At the DFT (PBEsol) level, YScTa2O8 (space group I-4) shows a computed Eg^dir of 4.114 eV.
According to HSE06+D3, C5H9Br4Hg2NO2 (space group P1) (in the unit cell of C5H9Cl4Hg2NO2) has an average distance from each atom to its closest neighbor of 1.455 angstrom and an avg. 1NN shell distance (Br site) of 2.574 angstrom.
At the DFT (r2SCAN) level, AgInGa5 (space group P4/mmm) (-1.2% biaxial strain in the (110) plane) shows a cell parameter a of 4.099 angstrom, a lattice constant c of 8.208 angstrom, a crystal density of 6.883 g/cc, an average distance from each atom to its closest neighbor of 2.863 angstrom, a shortest Ag nearest-neighbour distance of 2.852 angstrom and a maximum first-shell bond length around silver of 2.944 angstrom.
At the DFT (LDA) level, SiSe (space group Fm-3m) shows an atomic volume of 19 A^3/atom.
According to DFT (PBEsol), IrSi2 (space group C2/m) has an average DOS within approximately ±0.2 eV of the Fermi level of 0.299 states/eV per atom.
At the RPA@r²SCAN level, Sc2IrCu (space group Fm-3m) shows an E_form of -0.7 eV atom⁻¹.
At the r²SCAN+D3(BJ) level, SnPt2S3Se3 (space group P3m1) shows a directional harmonic mean hole mass ⟨1/mh*⟩⁻¹ of 1.105 m_e.
According to r²SCAN+rVV10, CaCdCu4O6 (space group P2_1/m) has an atomic volume of 12 A^3/atom.
According to DFT (r2SCAN), Y4Ga5Ge (space group C2/m) has an E_form of -0.7 eV atom⁻¹.
According to DFT (r2SCAN), Al4Se3S2 (space group C2/m) has a crystal density of 3.852 g/cc, an average distance from each atom to its closest neighbor of 2.491 angstrom, a cell parameter a of 12.41 angstrom, a cell parameter along the b axis of 3.661 angstrom, a lattice constant c of 9.097 angstrom and an angle between the a and c axes of the conventional cell of 121.5 degrees.
According to DD-PBE0, NOBrF4 (space group I4cm) (at 1 GPa) has a computed Eg^dir of 4.139 eV.
At the HISS level, CF4 (space group C2/c) (at a pressure of 8 GPa) shows a computed Eg of 14.6 eV.
At the PET-OMAD-S+D3(BJ) (machine-learned potential) level, Y3LuS4Te2 (space group P1) (Cm order) shows a relative energy vs. C2 ordering of 2.077 meV/atom.
According to DFT (PBEsol), BaSr2Zn4 (space group Immm) has an E_form of -0.2 eV atom⁻¹.
According to hybrid DFT (HSE06), Si2CP4 (space group Aea2) (+1.8% shear strain between [010] and [100]) has a computed Eg^dir of 1.241 eV, an E_strained − E_unstrained of 0.161 meV/atom and a tangential stress of 0.137 GPa.
According to HSEsol, Nb3W3Mo2 (space group Cmm2) has a computed Eg of 0.0 eV.